DFT results

Crystal & Space group & Case & Theory & Remark & Result \\
\hline
monoclinic ZrO2 & - & (V_Zr + V_O) complex & DFT-r2SCAN & the host may rearrange around v_O–v_Zr(+1); the host may rearrange around v_O–v_Zr(0) & transition level above valence band (+1/0) 0.71 eV \\
cubic CaF2 & - & (Y_Ca + Y_Ca) complex & DFT-HSE06 & the host may rearrange around Y_Ca–Y_Ca(0); the host may rearrange around Y_Ca–Y_Ca(-1) & transition level above valence band (0/-1) 8.70 eV; transition level below conduction band (0/-1) 0.75 eV \\
magnesium titanium nitride (Mg4TiN4) & P-1 & V_Ti & r2SCAN with HSE06 band edges & - & transition level above valence band (+4/+2) 0.96 eV; transition level below conduction band (+4/+2) 1.82 eV; transition level above valence band (+2/+1) 1.26 eV; transition level below conduction band (+2/+1) 1.52 eV \\
hafnium zirconium oxide (Hf3ZrO8) & P1 & V_Zr & DFT-HSE06 & - & transition level above valence band (+1/0) 1.19 eV; transition level below conduction band (+1/0) 4.59 eV; transition level above valence band (0/-1) 1.60 eV; transition level below conduction band (0/-1) 4.18 eV; transition level above valence band (-1/-2) 1.70 eV; transition level below conduction band (-1/-2) 4.08 eV \\